Computed values

Fe2CoNi(110) slab in Pmmm, #47, film 8.1 angstroms in thickness by vdW-DF2 => work function 4.83 eV
Ta2Pd(100) slab in P4/nmm, #129, film 8.2 angstroms in thickness by MS1 => work function 3.90 eV